DFT results

formula & space group & functional & remark & bulk modulus B [GPa] \\
\hline
Zr$_{6}$In$_{2}$N & Fm-3m & PET-OMAD-S (machine-learned potential) & - & 114 \\
Ba4SiGe3O12 & P1 & r2SCAN & - & 57 \\
Sr$_{2}$Ca$_{2}$Cd$_{2}$As$_{2}$SbP & Cm & SevenNet-0+D3(BJ) (machine-learned potential) & - & 46 \\
V$_{5}$Ge & Cmmm & PBEsol & - & 198 \\
PbRhF$_{6}$ & R-3 & PBEsol & - & 13 \\
triclinic AlCu2S3ScSe & P1, triclinic & PET-MAD-S 1.6 (machine-learned potential) & - & 74 \\
orthorhombic Cu2S2Se2TiZn & Fmm2, orthorhombic & PBEsol & - & 80 \\
MgCuAgSiSe4 & I-4 & HISS & - & 59 \\
Cs$_{2}$AgAuTiS$_{4}$ & C222 & PBEsol & - & 31 \\
Sc$_{3}$Pd$_{2}$Ni & P4/mmm & HSE03 & - & 115 \\
Al$_{2}$SbBi & I-42d & PET-OMAD-S (machine-learned potential) & - & 46 \\
ordered Mg$_{0.5}$Hg$_{0.5}$S & Cm & r2SCAN & - & 53 \\
CaFe$_{2}$Al$_{3}$ & P4/mmm & PBEsol & doubtful: it relaxed to a cell whose proportions differ from the given one's by over 8% & 104 \\
V$_{6}$Pd$_{2}$CuAu & Amm2 & PBEsol & doubtful: it relaxed to a cell whose proportions differ from the given one's by over 8% & 198 \\
LiAgB$_{2}$S$_{4}$ & I-4 & PET-OMat-S+D3(BJ) (machine-learned potential) & - & 88 \\
CoPt$_{8}$ & I4/mmm & EAM (force field) & - & 288 \\
BaLaAu$_{2}$As$_{2}$ & P-3m1 & PBEsol & - & 73 \\
MgAg$_{2}$PbSe$_{4}$ & I-42m & PBEsol & - & 50 \\
ScMg$_{6}$Y & P4/mmm & PBEsol & - & 43 \\
Na$_{2}$CaCl$_{4}$ & C2/m & HSE06 & - & 18 \\
Y$_{2}$Au$_{2}$S$_{3}$O & Pm & r2SCAN & doubtful: it relaxed to a cell whose proportions differ from the given one's by over 8% & 41 \\
Sr$_{2}$PdGa$_{3}$ & P-6m2 & HSE06 & - & 45 \\
Ag$_{2}$SiSe$_{3}$ & P2$_{1}$/c & SevenNet-0 (machine-learned potential) & - & 26 \\
Sn$_{2}$GeSi$_{9}$ & P3m1 & HSE06 & - & 82 \\